Compound & Symmetry & System & Theory & Remark & Result \\
\hline
carbon diffusion along the CSL heterointerface of Cu(111) and Al-terminated α-phase Al$_{2}$O$_{3}$(0001) & - & matched at 13:4 surface cells, rotated by 13.9°, Al2O3 strained by -4.2% and -4.2% & DFT-PBEsol & the same calculation in r2SCAN missed its lab check; an idealized interface; the cell's two interfaces act on each other across the thin layer & sum of migration energy along [-101] and any defect formation energy 0.64 eV; sum of migration energy along [1-21] and any defect formation energy 0.64 eV \\
a-In-Ga-O (cation ratio In:Ga = 1:1) & - & O atom (bonded to 1 In and 2 Ga; 3.33 Å from the defect) at an O vacancy (charge 0; the missing O was bonded to 2 In and 1 Ga; nearest metals Ga at 1.6 Å, In at 2.0 Å, In at 2.3 Å, In at 3.6 Å and In at 3.7 Å) & HSE06 on r2SCAN geometries & such values missed their lab check; a learned potential made the glass & ¹⁷O NMR quadrupolar coupling parameter C_Q 6.18 MHz \\
YAG (Y3Al5O12) & Ia-3d & interstitial Ni, with the pure elements as reservoirs & r2SCAN with HSE06 band edges & a lower state may be missing; not checked against measurements & energy of defect formation with the Fermi level at the gap centre 4.06 eV; equilibrium charge state for a mid-gap Fermi level 1 e \\
a Ge dangling bond (backed by two O and one Ge) with Sb in place of the Ge near the interface of GeO2 on Ge(001) (model 2) & - & 1.2 Å into the amorphous GeO2 from interface 1 & DFT-HSE06 & one site in one model & net spin magnetic moment in charge state 0 0.00 Bohr magnetons; d(Sb–O), shortest bond of the Sb atom, q = 0 1.952 Å; atomic charge of Sb in the intrinsic atomic orbital basis, charge state 0 1.18 e \\